DFT results

[DFT (r2SCAN)] SnS-type monolayer of SnGeSe2 (Ge and Se above, Sn and Se below), geometry optimization started from a polar phase (remark: not checked against measurements): lattice constant along the armchair direction = 4.748 Å, lattice constant along the zigzag direction = 3.931 Å, vertical distance between the topmost and bottommost atoms = 2.78 Å, polar displacement of the metal atoms along the armchair direction = 0.578 Å, in-plane 2D polarization = 441 pC/m, ΔV (vacuum above minus vacuum below) = -0.387 V